1. triclinic C$_{11}$H$_{15}$NO$_{3}$ (P-1, no. 2): r²SCAN+rVV10 mean Bader effective charge Q$_{B}$ of C 0.31 e, mean Bader effective charge Q$_{B}$ of H 0.10 e, mean Bader effective charge Q$_{B}$ of O -1.20 e, mean Bader effective charge Q$_{B}$ of N -1.36 e
2. rhombohedral Br$_{6}$NpSr (R-3, no. 148): r²SCAN+U mean Bader effective charge Q$_{B}$ of Sr 1.62 e, mean Bader effective charge Q$_{B}$ of Np 2.20 e, mean Bader effective charge Q$_{B}$ of Br -0.64 e
3. trigonal Gd$_{2}$N$_{3}$Y (P-3m1, no. 164): DFT (r2SCAN) mean Bader effective charge Q$_{B}$ of Gd 1.84 e, mean Bader effective charge Q$_{B}$ of Y 1.97 e, mean Bader effective charge Q$_{B}$ of N -1.89 e
4. tetragonal Cu$_{4}$P$_{5}$Y$_{2}$ (I4/mmm, no. 139): DFT (r2SCAN) mean Bader effective charge Q$_{B}$ of Y 1.79 e, mean Bader effective charge Q$_{B}$ of Cu 0.26 e, mean Bader effective charge Q$_{B}$ of P -0.93 e